Computed values

With HSE06 ΔSCF, we obtain for an Al atom (bonded to 5 O at 1.86 to 1.95 Å; 2.2 Å into the amorphous Al2O3 from the interface) in a stack of Al2O3 on As-terminated GaAs(001) (remark: atoms' shifts narrowly missed their lab check; one small model of the interface; the frozen core made Al's shifts 12% off in test molecules) a core-level Al 2p binding-energy shift (relative to the mean line inside the amorphous Al2O3) of -0.36 eV.